Simulation summary

According to r²SCAN+rVV10, orthorhombic BiAuHfTe₄ [Pmn2₁, #31] has a volume of 32 Å³/atom. According to r²SCAN+rVV10, tetragonal ZnIn₂SnSb₄ [P4̄2₁m, #113] has a volume of 33 Å³/atom. At the DFT (r2SCAN) level, MgFeCuAs2 [P3m1] shows a ρ of 5.50 g cm⁻³, a ΔE vs. competing phases of 83 meV/atom, a cohesive energy of 3.44 eV atom⁻¹ and an electronic DOS g(EF) of 0.28 per eV per atom. At the r²SCAN+rVV10 level, monoclinic Hf₂TeO₆ [C2/c, #15] shows an enthalpy of formation of -2.8 eV atom⁻¹. At the r²SCAN+rVV10 level, monoclinic C₅H₄ [P2₁/m, #11] shows a bulk modulus K of 55 GPa. According to r²SCAN+rVV10, monoclinic Te₂S [Pm, #6] has a magnetization M of 0.0 μ_B/atom. At the r²SCAN+rVV10 level, MgAuScSiS4 [P3m1] shows a ρ of 4.30 g cm⁻³, a ΔE vs. competing phases of 254 meV/atom and a cohesive energy of 4.47 eV atom⁻¹. At the hybrid DFT (HSE06) level, tetragonal KF₃ [I4/mcm, #140] shows a theoretical E_gap of 4.8 eV.